Formula & Case & Functional & Remark & Result \\
\hline
clean TiC(100) & reaction H2 → H* + H*, 1.21 nm² supercell, gas pressure 10 Pa & transition-state theory on rev-vdW-DF2//r2SCAN+rVV10 & r2SCAN+rVV10 missed its lab check on barriers; the product can fall back, so it assumes a further step that takes 1 s & log10 of the site-normalised net rate (s⁻¹) at 150 °C, parallel reactions not considered -5.4; log10 of the site-normalised net rate (s⁻¹) at 250 °C, parallel reactions not considered -3.8; log10 of the site-normalised net rate (s⁻¹) at 350 °C, parallel reactions not considered -3.3; log10 of the site-normalised net rate (s⁻¹) at 450 °C, parallel reactions not considered -3.9 \\
methylated a-SiO2 (SiOCH model) with 2.8 Si-CH3 and 1.4 OH per nm² & reaction O-H* + Si(OH)(OtBu)3 → O-Si(OH)(OtBu)2* + tBuOH (Si(OH)(OtBu)3 = tris(tert-butoxy)(hydroxy)silane), 1.45 nm² supercell, gas pressure 10 Pa & transition-state theory on r2SCAN+rVV10 & this method missed its lab check on sticking probabilities; one patch of a glass that a learned potential made; the slab may have a lower form & log10 of the site-normalised net rate (s⁻¹) at 150 °C, parallel reactions not considered -5.8; log10 of the site-normalised net rate (s⁻¹) at 250 °C, parallel reactions not considered -5.5; log10 of the site-normalised net rate (s⁻¹) at 350 °C, parallel reactions not considered -5.3; log10 of the site-normalised net rate (s⁻¹) at 450 °C, parallel reactions not considered -5.1 \\
amorphous Al2O3 surface bearing 7.2 OH groups per nm² & reaction O-H* + AlMe3 → O-AlMe2* + CH4 (AlMe3 = trimethylaluminium) at a full inhibitor layer of aniline (bound by aniline + OH* → C6H6N* + H2O; 4.5 per nm²), 1.11 nm² supercell, gas pressure 10 Pa & transition-state theory on rev-vdW-DF2//r2SCAN+rVV10 & not checked against measurements; one patch of a glass that a learned potential made; the slab has a lower form; with estimated vibrations & log10 of the site-normalised net rate (s⁻¹) at 150 °C, parallel reactions not considered -13.2; log10 of the site-normalised net rate (s⁻¹) at 250 °C, parallel reactions not considered -11.4; log10 of the site-normalised net rate (s⁻¹) at 350 °C, parallel reactions not considered -10.1 \\
amorphous Ta2O5 surface bearing 4.7 OH groups per nm² & reaction O-H* + Ru(EtCp)(dmpd) → O-Ru(EtCp)* + Hdmpd (Ru(EtCp)(dmpd) = (2,4-dimethylpentadienyl)(ethylcyclopentadienyl)ruthenium), 1.27 nm² supercell, gas pressure 10 Pa & transition-state theory on optB88-vdW//r2SCAN+rVV10 & r2SCAN+rVV10 missed its lab check on sticking probabilities; a lower path may exist; one patch of a glass that a learned potential made; the product can fall back, so it assumes a further step that takes 1 s; the saddle may be that of another motion; the slab has a lower form; with estimated vibrations & log10 of the site-normalised net rate (s⁻¹) at 150 °C, parallel reactions not considered -4.4; log10 of the site-normalised net rate (s⁻¹) at 250 °C, parallel reactions not considered -2.4; log10 of the site-normalised net rate (s⁻¹) at 350 °C, parallel reactions not considered -1.2; log10 of the site-normalised net rate (s⁻¹) at 450 °C, parallel reactions not considered -0.3 \\
clean tungsten (110) surface & reaction C2H5S* → C2H5* + S* at a full inhibitor layer of diethyl sulfide (bound by Et2S → C2H5S* + C2H5*; 2.7 per nm²), 1.48 nm² of surface per supercell & transition-state theory on rev-vdW-DF2//r2SCAN+rVV10 & r2SCAN+rVV10 missed its lab check on layers' densities and losses; the loss may only thin the layer; the product can fall back, so it assumes a further step that takes 1 s; the products may lie far above their lowest places & log10 of the site-normalised net rate (s⁻¹) at 150 °C, parallel reactions not considered 9.4; log10 of the site-normalised net rate (s⁻¹) at 250 °C, parallel reactions not considered 7.6; log10 of the site-normalised net rate (s⁻¹) at 350 °C, parallel reactions not considered 6.4; log10 of the site-normalised net rate (s⁻¹) at 450 °C, parallel reactions not considered 5.5 \\
a-MoO3 surface (4.1 OH nm⁻²) representing the native oxide of molybdenum & reaction O-H* + Ru(dmbd)(CO)3 → O-Ru(CO)3(dmbd·H)* (Ru(dmbd)(CO)3 = tricarbonyl(2,3-dimethylbutadiene)ruthenium), 1.46 nm² supercell, gas pressure 10 Pa & transition-state theory on optB88-vdW//r2SCAN+rVV10 & r2SCAN+rVV10 missed its lab check on sticking probabilities; a lower path may exist; a structure isn't fully relaxed; an electron probably moves on adsorption; one patch of a glass that a learned potential made; the path was followed in a higher electronic state; the product can fall back, so it assumes a further step that takes 1 s & log10 of the site-normalised net rate (s⁻¹) at 150 °C, parallel reactions not considered -1.1; log10 of the site-normalised net rate (s⁻¹) at 250 °C, parallel reactions not considered -3.7; log10 of the site-normalised net rate (s⁻¹) at 350 °C, parallel reactions not considered -5.4; log10 of the site-normalised net rate (s⁻¹) at 450 °C, parallel reactions not considered -6.7 \\
bare C54-TiSi2(001) & reaction HfCp2Me2 → C12H15Hf* + H* (by C-H scission; HfCp2Me2 = bis(cyclopentadienyl)dimethylhafnium), 1.57 nm² cell, gas at 10 Pa & transition-state theory on optB88-vdW//r2SCAN+rVV10 & r2SCAN+rVV10 missed its lab check on sticking probabilities; a lower, reacted state exists; assumes that the H is carried off; its electronic state is in doubt; other bonds change too; the slab has a lower form & log10 of the site-normalised net rate (s⁻¹) at 150 °C, parallel reactions not considered 4.1; log10 of the site-normalised net rate (s⁻¹) at 250 °C, parallel reactions not considered 4.1; log10 of the site-normalised net rate (s⁻¹) at 350 °C, parallel reactions not considered 4.0; log10 of the site-normalised net rate (s⁻¹) at 450 °C, parallel reactions not considered 3.9 \\
amorphous HfO2 surface bearing 6.7 OH groups per nm² & reaction [C5H9O2]* + Hf(NMe2)4 → NMe2* + [C5H9O2]Hf(NMe2)3* (Hf(NMe2)4 = tetrakis(dimethylamido)hafnium) at a full inhibitor layer of pivalic acid (bound by tBuCOOH + OH* → C5H9O2* + H2O; 3.3 per nm²), less one molecule per cell,, 1.19 nm² supercell, gas pressure 10 Pa & transition-state theory on rev-vdW-DF2//r2SCAN+rVV10 & not checked against measurements; from a constrained structure, not a true saddle; in the adsorbed product the ligand only bridges to the surface; one patch of a glass that a learned potential made; the product can fall back, so it assumes a further step that takes 1 s; with estimated vibrations & log10 of the site-normalised net rate (s⁻¹) at 150 °C, parallel reactions not considered -20.1; log10 of the site-normalised net rate (s⁻¹) at 250 °C, parallel reactions not considered -20.2; log10 of the site-normalised net rate (s⁻¹) at 350 °C, parallel reactions not considered -20.3 \\